Computed values

formula  system  method  remark  quadrupole coupling C_Q of ⁶⁷Zn [MHz]
underdense amorphous InGaZnO4 of density 4.75 g/cm³  Zn atom (bonded to 3 O and 1 H; to 4 O without the defect; 2.24 Å from the defect) at an O vacancy holding one H (charge -1; as H on metal; the missing O was bonded to 1 Ga and 2 Zn; nearest metals Ga at 1.8 Å, Zn at 2.3 Å, Zn at 2.7 Å, In at 3.1 Å and Ga at 3.8 Å)  HSE06 on r2SCAN geometries  such values missed their lab check; a learned potential made the glass; metals trap two of the electrons, and in HSE06 such forms are almost never as stable as charge +1  48.6